Simulation summary

* YHfRuIr [#139]: PBEsol electronic DOS in a window of about ±0.4 eV centered on the Fermi energy 0.405 states/eV per atom, G_Hill 66.60 GPa, Young's modulus (Voigt–Reuss–Hill average) 176.5 GPa, highest zone-center phonon frequency of the computed cell 219.1 cm⁻¹, ΔH_mix relative to YHfIr2 (P4/mmm) and YHfRu2 (P4/mmm) -34.91 meV/atom, Voigt-Reuss-Hill Poisson ratio ν_VRH 0.325
* CaMg6Sc [#187]: r2SCAN-L electronic DOS in a window of about ±0.2 eV centered on the Fermi energy 0.781 states/eV per atom
* Li2InGaSe4 [I-4], at 6 GPa: HSE06 V/N 21.9 Å^3/atom
* TaCu [#65], constrained to the TaAl lattice: HSE06 electronic DOS in a window of about ±0.2 eV centered on the Fermi energy 0.734 states/eV per atom, mean Fermi speed 5.712 10⁵ m/s
* Li2In2S3Se [C2]: HSE06 (remark: without LO-TO splitting) ω_max(Γ) 361 cm⁻¹
* Hf2PdGa [#225]: HSE06 electronic DOS in a window of about ±0.2 eV centered on the Fermi energy 1.025 states/eV per atom
* 15R-SiC [R3m], +0.8% biaxial strain in the (11-20) plane: PBEsol ΔE vs. the undeformed cell 2.244 meV/atom, ⟨σ∥⟩ (tension positive) 4.304 GPa
* Ba2Ag5BiSe3S3 [#8]: r2SCAN+D3(BJ)-ATM relative permittivity εr (electronic contribution, averaged over directions) 8.184, n_avg (long-wavelength limit, mean over directions) 2.861
* K2SrCdCl6 [Fm-3m]: PBEsol (remark: doubtful) hole effective mass (harmonic mean over directions) 0.923 m₀
* ReAlSi [#107]: RPA@r2SCAN formation energy -0.47 eV/atom
* VSn2I6 [#12]: rVV10 formation energy -0.83 eV/atom
* CdSnGeZnO4 [#6], shear strain of +4.5% between the [010] and [001] directions: r2SCAN+D3(BJ) lowest ω_opt(Γ) (< 0 if imaginary) 58.97 cm⁻¹
* Fr2Na3Br2Cl3 [#8]: PBEsol (remark: doubtful) hole effective mass (harmonic mean over directions) 3.618 m₀
* Ga2SiSe [#122], under biaxial strain of -0.5% in the (100) plane: r2SCAN lattice constant c 11.43 Å, mass density 4.444 g/cm3, mean NN distance 2.423 Å, min. Si–1NN distance 2.380 Å, maximum first-shell bond length around silicon 2.381 Å, strain component in the direction normal to (100) 0.476 %
* MgHg4SeTe4 [#44]: PET-OMat-S (machine-learned potential) lowest ω_opt(Γ) (< 0 if imaginary) 19.65 cm⁻¹
* SrNiCuAl [#160]: PET-OMat-S (machine-learned potential) V/N 20.6 Å^3/atom